Calculated properties

RbAuF6 (R-3), neutral native fluorine interstitial, 24-atom supercell, referenced to the pure elements by PBEsol+D3(BJ) (remark: doubtful: it includes the strain energy of another functional's geometry) => defect formation energy 0.84 eV
HfZr2N (Immm), (010) slab, film thickness 4.4 Å by r2SCAN meta-GGA => work function 3.27 eV
Sc2SeS (P63/mmc), neutral sulfur monovacancy, 32 atoms/cell by r2SCAN meta-GGA (remark: doubtful: the average over energy may be far from the value at the Fermi level itself, and can even change the other way) => density of states within about 0.4 eV of the Fermi level 0.486 states/eV per atom
In2SnTeO8 (Cmmm) by r²SCAN+D3(BJ) => computed band gap 1.42 eV
AgCu (Cmmm), (001) surface, 9.6 Å film by DFT-LDA (remark: doubtful: the k-mesh, or the interpolation on it, may be too coarse) => density of states within about 0.2 eV of the Fermi level 0.365 states/eV per atom
WRhPtNi (I-4m2), zinc substituting for platinum, 1 of 8 replaced by AM05 => density of states within about 0.4 eV of the Fermi level 0.711 states/eV per atom
Cs2ZrBr5I (I4mm), K substituting for Cs, 1 in 8 by AM05 (remark: doubtful: it includes the strain energy of another functional's geometry) => substitution energy 0.61 eV
MoPd6Al (P4/mmm), neutral palladium monovacancy (next to 4 Al and 8 Pd), 32-atom supercell, referenced to the pure elements by GGA-PBEsol => defect formation energy 1.84 eV
SrGeN2 (P21/c), neutral native germanium interstitial, 32-atom supercell, referenced to the pure elements by PET-OMat-S (machine-learned potential) => defect formation energy 3.69 eV
AgCu2 (I4/mmm), (110) slab, film thickness 5.7 Å by GGA-PBEsol => surface energy 1.43 J/m2
CdH2F4 (Fddd) by TPSSh => onset of strong absorption (10 per μm) 7.257 eV, reflectance at 589 nm 3.175 %, refractive index at 589 nm 1.434, extinction coefficient at 589 nm 0.000, refractive index at 193 nm 1.595, extinction coefficient at 193 nm 0.008
LuCuIn (P31m) by HSE06 hybrid DFT => density of states within about 0.4 eV of the Fermi level 0.309 states/eV per atom
T′-La4Ni3O8, selenium substituting for nickel (site 2 of 2), 1 of 6 replaced by DFT-LDA => density of states within about 0.4 eV of the Fermi level 0.357 states/eV per atom, net spin moment of the cell 1.899 μB, largest spin moment on one atom 0.445 μB
Pd4AuIn (C2/m), (010) slab, film thickness 3.9 Å by MVS => work function 4.73 eV
ScHfAu4 (C2/m), (010) slab, film thickness 7.0 Å by optB88-vdW (remark: doubtful: it includes the strain energy of another functional's geometry) => surface energy 2.00 J/m2
NbRu3Si2 (P4/mmm), tantalum substituting for niobium, 1 of 4 replaced by SOGGA => density of states within about 0.4 eV of the Fermi level 0.552 states/eV per atom
TlSbSe2 (P1) by r2SCAN meta-GGA => lattice constant a 4.127 Å, lattice constant b 9.216 Å, lattice constant c 12.97 Å
TaS2 (R-3m), In substituting for Ta, 25% In by HSE06+D3(BJ) => density of states within about 0.4 eV of the Fermi level 0.252 states/eV per atom
cubic BaZrO3 (Pm-3m) by DFT-LDA => bulk modulus 175 GPa
Ca2SnS4 (Ama2), neutral Sn-on-Ca antisite (5-fold site), 28-atom cell by HSE06 hybrid DFT => mean outward shift of the defect site's first shell of neighbours 0.050 Å, largest shift of a host atom 0.166 Å
Na4AgI5 (R-3m) by GGA-PBEsol => mean electron mass 0.26 m_e
HfZr3Co4 (Pmmm), neutral zirconium monovacancy (site 2 of 2), 32-atom supercell, referenced to the pure elements by r2SCAN meta-GGA => defect formation energy 0.84 eV
HfTi4Se8Te2 (P-3m1), neutral hydrogen interstitial, 45-atom supercell, referenced to the pure elements by rev-vdW-DF2 (remark: doubtful: it includes the strain energy of another functional's geometry) => defect formation energy 0.38 eV
FeCl3 (P1), tellurium substituting for chlorine (site 3 of 6), 1 of 24 replaced by r²SCAN+D3(BJ) => net spin moment of the cell 1 μB, largest spin moment on one atom 3.807 μB